Sc2Ni (Fd-3m): theory against experiment

Band gap
- calculated, DFT (r2SCAN): 0.00 eV
- calculated, r2SCAN+rVV10: 0.00 eV
- expt.: 0 eV (fcc, a metal, no gap)

Lattice constant a
- calculated, DFT (r2SCAN): 12.06 Å
- expt.: 12.12 Å (Ti2Ni type)

Debye temperature
- calculated, DFT (r2SCAN): 334 K
- expt.: 352 K (fcc, calorimetric, extrapolated to 0 K)